Calculated properties

compound	system	theory	remark	result
isolated slab with 6 metal-atom layers built from bulk ferroelectric Pca21 Hf0.5Zr0.5O2 in the (001) orientation	[001] polar axis, alternating Hf/Zr cation planes, OH⁻ adsorption on the positive face and H⁺ adsorption on the negative face, 2 of each per 53 Å² (1×2) cell	r2SCAN+rVV10	not checked against measurements; sensitive to the arrangement of H; the k-mesh can miss a band edge	electron affinity (from the bulk band edge, polarization's positive face) 2.20 eV; electron affinity (from the bulk band edge, polarization's negative face) 1.24 eV
slab model of the monoclinic HfO2 (010) surface (P21/c, free-standing, 6 cation layers)	NH3 adsorbed on both faces, 1 per 26 Å² on each	r2SCAN+rVV10	not checked against measurements; sensitive to the arrangement of H; the k-mesh can miss a band edge	electron affinity (from the bulk band edge, mean of both faces) 2.10 eV
slab model of the monoclinic ZrO2 (001) surface (P21/c, free-standing, 8 cation layers)	2 O replaced by 2 F apiece on each surface per 27 Å² cell	HSE06 on r2SCAN+rVV10 geometries	not checked against measurements; the k-mesh can miss a band edge	electron affinity (from the bulk band edge, mean of both faces) 4.96 eV